{"formula": "Ir(111) (clean surface)", "case": "C atom (bonded to 2 H and 2 C; C-C 1.52 Å) of intact adsorbed BuSH, 0.98 nm⁻² coverage", "xc": "PBEsol ΔSCF on r2SCAN+rVV10 geometries", "remark": "not checked against measurements", "core-level C 1s binding-energy shift (relative to C bonded to 2 H and 2 C in gaseous BuSH, 1.52 and 1.53 Å from its heavy neighbours, after adding the adsorbate-free surface's work function) [eV]": -0.76}
{"formula": "Mo(110) (clean surface)", "case": "C atom (bonded to 2 H, N and C; one of 3 alike) of intact adsorbed NEt3, 0.89 nm⁻² coverage", "xc": "PBEsol ΔSCF on r2SCAN+rVV10 geometries", "remark": "not checked against measurements", "core-level C 1s binding-energy shift (relative to C bonded to 2 H, N and C in gaseous NEt3, after adding the adsorbate-free surface's work function) [eV]": -0.61}
{"formula": "(101)-oriented α-cristobalite SiO2 with a single-silanol surface concentration of 4.9 × 10¹⁴ cm⁻²", "case": "C atom (in a molecule with no bond to the surface; bonded to 3 H and Si; one of 3 alike) of intact adsorbed SiMe3(OEt), 0.61 nm⁻² coverage", "xc": "r2SCAN ΔSCF on r2SCAN+rVV10 geometries", "remark": "not checked against measurements", "core-level C 1s binding-energy shift (relative to C bonded to 3 H and Si in gaseous SiMe3(OEt)) [eV]": -0.10, "initial-state part of the C 1s shift (relative to C bonded to 3 H and Si in gaseous SiMe3(OEt)) [eV]": 0.53, "final-state (screening) part of the C 1s shift (relative to C bonded to 3 H and Si in gaseous SiMe3(OEt)) [eV]": -0.63}
{"formula": "Ru(0001) surface with a 1/4 ML p(2×2) oxygen adlayer in hcp hollow sites", "case": "C atom (in C11H13Hf; bonded to 3 H and Hf) of reacted HfCp2Me2 (split into C11H13Hf (on O) and CH3 (on Ru)), 0.99 nm⁻² coverage", "xc": "PBEsol ΔSCF on r2SCAN+rVV10 geometries", "remark": "not checked against measurements; other products may be lower", "core-level C 1s binding-energy shift (relative to C bonded to 3 H and Hf in gaseous HfCp2Me2, after adding the adsorbate-free surface's work function) [eV]": -0.59}
{"formula": "surface-hydroxylated m-HfO2(-111) (2.3 OH_t and 2.3 OH_br per nm²)", "case": "C atom (bonded to 3 H and O) of intact adsorbed SiMe3(OMe), 0.76 nm⁻² coverage", "xc": "HSE06 ΔSCF on r2SCAN+rVV10 geometries", "remark": "not checked against measurements; at best metastable, as a reacted form is lower", "core-level C 1s binding-energy shift (relative to C bonded to 3 H and O in gaseous SiMe3(OMe)) [eV]": -0.27}
{"formula": "bare, unpassivated (0001) surface of the α polymorph of Al2O3", "case": "C atom (in C2H5; bonded to 3 H and C) of reacted GaEt3 (split into C4H10Ga (on Al and O) and C2H5 (on Al)), 0.73 nm⁻² coverage", "xc": "r2SCAN ΔSCF on r2SCAN+rVV10 geometries", "remark": "not checked against measurements; other products may be lower", "C 1s CLS (zero at C attached to 3 H and C in gas-phase Et3Ga) [eV]": -1.20, "initial-state part of the C 1s shift (relative to C bonded to 3 H and C in gaseous GaEt3) [eV]": -0.32, "final-state (screening) part of the C 1s shift (relative to C bonded to 3 H and C in gaseous GaEt3) [eV]": -0.88}
{"formula": "hydrogen-passivated Ge(100)-2×1 surface with a single H on every dimer atom", "case": "C atom (in C2H6N; bonded to 3 H and N; one of 2 alike) of the adsorbed product of the step Ge-H* + SiMe3(NMe2) → Ge-NMe2* + SiHMe3, 0.78 nm⁻² coverage", "xc": "HSE06 ΔSCF on r2SCAN+rVV10 geometries", "remark": "not checked against measurements; the product may have lower forms", "C 1s binding energy shift vs. C bound to 3 H and N in gas-phase DMATMS [eV]": -1.25}
{"formula": "amorphous InGaZnO4 with 6.9 OH per nm²", "case": "C atom (bonded to 2 O, and to O of the surface) of intact adsorbed CO2, coverage 0.86 per nm²", "xc": "r2SCAN ΔSCF on r2SCAN+rVV10 geometries", "remark": "not checked against measurements; one small patch, and a learned potential made the glass; the surface is metastable, as it has a lower form; at best metastable, as a reacted form is lower; a bond of the surface opens", "C 1s binding energy shift relative to C bonded to 2 O in gas-phase CO2 [eV]": -3.40, "initial-state term of ΔE_B(C 1s) relative to C attached to 2 O in CO2 gas [eV]": -0.78, "screening contribution to the C 1s binding energy shift with respect to C bound to 2 O atoms in gaseous CO2 [eV]": -2.62}
{"formula": "clean Si(100)-p(2×2) surface with asymmetric dimers", "case": "C atom (bonded to 2 H, C and Al; C-C 1.52 Å, C-Al 2.03 Å) of intact adsorbed AlEt3, 0.85 nm⁻² coverage", "xc": "HSE06 ΔSCF on r2SCAN+rVV10 geometries", "remark": "not checked against measurements; at best metastable, as a reacted form is lower", "C 1s core-level shift vs. C bonded to 2 H, C and Al in gas-phase Al(C2H5)3 [eV]": -1.35}
{"formula": "clean RuAl(110)", "case": "C atom (in C2CoNO3; bonded to O and Co) of reacted Co(CO)3(NO) (split into C2CoNO3 (on Al and Ru) and CO (on Ru)), 1.00 nm⁻² coverage", "xc": "PBEsol ΔSCF on r2SCAN+rVV10 geometries", "remark": "not checked against measurements; other products may be lower", "C 1s BE shift (adsorbate-free surface WF added, ref. C bound to O and Co in Co(CO)3(NO) gas) [eV]": -3.25}
{"formula": "bare W(110)", "case": "C atom (in C6H17N3Si; bonded to 3 H and N; C-N 1.47 Å; one of 4 alike) of reacted SiH(NMe2)3 (split into C6H18N3Si (on W) and H (on W)), coverage 0.88 per nm²", "xc": "PBEsol ΔSCF on r2SCAN+rVV10 geometries", "remark": "not checked against measurements; other products may be lower", "E_B(C 1s) + Φ(adsorbate-free surface) − E_B(C 1s, C bonded to 3 H and N in gas-phase SiH(NMe2)3) [eV]": -0.62}
{"formula": "Si3N4(0001) (β phase, NH2: 6.0 nm⁻², NH: 6.0 nm⁻²)", "case": "C atom (in C5H5Ru; bonded to H, 2 C and Ru; one of 5 alike) of the adsorbed product of the step N-H* + RuCp2 → N-Ru(C5H5)* + CpH, 0.67 nm⁻² coverage", "xc": "PBEsol ΔSCF on r2SCAN+rVV10 geometries", "remark": "not checked against measurements; the product may have lower forms", "core-level C 1s binding-energy shift (relative to C bonded to H, 2 C and Ru in gaseous RuCp2) [eV]": -1.24}